First-principles data

r2SCAN gives Y2Fe2Al (P4/mbm) an absorption cross section per unit volume of a small sphere in water from 400 to 700 nm of 17 μm²/μm³ and an absorption cross section per unit volume of a small sphere in water from 700 to 1350 nm of 5.9 μm²/μm³.
r²SCAN+rVV10 gives rhombohedral SrAg2PbBr6 (R-3, rhombohedral) an average Bader volume of Ag of 20.0 Å³, an average Bader volume of Sr of 19.3 Å³, an average Bader volume of Pb of 24.8 Å³ and an average Bader volume of Br of 38.1 Å³.
r2SCAN predicts that K2Zn3ScF12 (R-3m) has a calculated bandgap of 0.00 eV.
r2SCAN predicts that tetragonal Rh2CrGe (I4/mmm, tetragonal) has a V/N of 13.6 Å³ per atom.
r2SCAN gives trigonal Y3Ag2Ga (P-3m1, trigonal) a ρλ along the worst axis of 18.8 ×10⁻¹⁶ Ω m².
r2SCAN gives orthorhombic TaNiB (Cmcm, orthorhombic) a Ta 5d orbital occupancy per atom of 4.0, an E_F-referenced center of mass of the occupied Ta 5d partial DOS of -3.58 eV, a Ni 3d orbital occupancy per atom of 8.8, an E_F-referenced center of mass of the occupied Ni 3d partial DOS of -2.09 eV, a B 2p orbital occupancy per atom of 2.6 and an E_F-referenced center of mass of the occupied B 2p partial DOS of -5.09 eV.
HSE06 gives monoclinic RbKCoO3 (P2_1/m, monoclinic) a magnitude of the largest Co magnetic moment within atomic spheres of 2.13 Bohr magnetons and a magnitude of the largest O magnetic moment within atomic spheres of 0.49 Bohr magnetons.
r2SCAN predicts that rhombohedral Gd2(CN2)3 (R-3c, rhombohedral) has a maximum spin moment within an atomic sphere of 6.88 Bohr magnetons and an energy difference E_non-AM − E_AM between the most stable non-altermagnetic and altermagnetic orders of -2.2 meV per magnetic atom.
r²SCAN+U gives orthorhombic cobalt(IV) oxide (CoO2) (Pnnm, orthorhombic) an imaginary dielectric function ε_2 (interband only) at 0.5 eV of 10, an imaginary dielectric function ε_2 (interband only) at 0.75 eV of 13, an imaginary dielectric function ε_2 (interband only) at 1 eV of 13, an imaginary dielectric function ε_2 (interband only) at 1.25 eV of 13, an imaginary dielectric function ε_2 (interband only) at 1.5 eV of 11 and an imaginary dielectric function ε_2 (interband only) at 2 eV of 6.9.
r2SCAN gives CoCuSn4 (P4/mmm) a ρλ along the worst axis of 21.2 ×10⁻¹⁶ Ω m².
r²SCAN+U predicts that CdMn(CO3)2 (R-3) has a single-crystal elastic constant C11 of 206 GPa, a single-crystal elastic constant C12 of 96.9 GPa, a single-crystal elastic constant C13 of 78.4 GPa, a single-crystal elastic constant C33 of 115 GPa, a single-crystal elastic constant C44 of 39.2 GPa and a single-crystal elastic constant C14 of 16.4 GPa.
r2SCAN predicts that La3CuAg2In3 (P-62m) has a size of the In NMR quadrupolar coupling C_Q of 125 MHz and a max. NQR freq. (In) of 20.7 MHz.
r²SCAN+rVV10 predicts that monoclinic KEu2I5 (P2_1/c, monoclinic) has a K/G of 1.91, a longitudinal sound velocity of 2.61 km/s, a transverse wave speed c_T of 1.45 km/s, a mean sound velocity v_m of 1.61 km/s, a Debye characteristic temperature of 142 K and a κ_min of 0.27 W/mK.
r²SCAN+rVV10 gives orthorhombic CsMnUS3 (Cmcm, orthorhombic) an average Bader volume of Cs of 36.7 Å³, an average Bader volume of Mn of 13.3 Å³, an average Bader volume of U of 20.3 Å³ and an average Bader volume of S of 31.3 Å³.
r2SCAN gives monoclinic La2AgSn2 (C2/m, monoclinic) a V/N of 28.7 Å³ per atom.
r2SCAN predicts that WMoMn2P4 (P-6m2) has a calculated bandgap of 0.00 eV.